Simulation summary

With rev-vdW-DF2, we obtain for the reaction CH3C(C)CCH3* + O* → CH3C(C)CCH2* + OH* on Ru(0001) a C-H distance in the transition state (breaking bond) of 1.45 Å, a H-O distance in the transition state (forming bond) of 1.24 Å, a magnitude of the transition state's imaginary frequency (rigid slab) of 1412 cm-1, a net Bader charge on the adsorbate in the transition state of -1.47 e and a zero-point correction to the forward barrier of -0.14 eV. With rev-vdW-DF2, we obtain for the loss of one H atom from adsorbed CH₂CH(CH₂)OH to the Ir(111) surface, leaving CH₂C(CH₂)OH* and H* a C-H distance in the transition state (breaking bond) of 1.59 Å, a magnitude of the transition state's imaginary frequency (rigid slab) of 595 cm-1, a net Bader charge on the adsorbate in the transition state of -0.05 e and a zero-point correction to the forward barrier of -0.17 eV. With rev-vdW-DF2, we obtain for the reaction CCHCHCHCCH2CH2CO* + O* → CCHCHCHCCHCH2CO* + OH* on Rh(211) a C-H distance in the transition state (breaking bond) of 1.43 Å, a H-O distance in the transition state (forming bond) of 1.26 Å, a magnitude of the transition state's imaginary frequency (rigid slab) of 1565 cm-1, a net Bader charge on the adsorbate in the transition state of -1.54 e and a zero-point correction to the forward barrier of -0.17 eV. With rev-vdW-DF2, we obtain for CHCHCHCC* dissociation to CCHCHCC* and H* on the Mo/N termination of β-Mo₂N(001) a C-H distance in the transition state (breaking bond) of 1.47 Å, a magnitude of the transition state's imaginary frequency (rigid slab) of 692 cm-1, a net Bader charge on the adsorbate in the transition state of -1.84 e and a zero-point correction to the forward barrier of -0.15 eV.